Simulation summary

| Compound | Symmetry | Method | Electron effective mass [m_0] |
|---|---|---|---|
| Cu2Al2SeSTe2 | #5 | r2SCAN+D3(BJ)-ATM | 0.22 |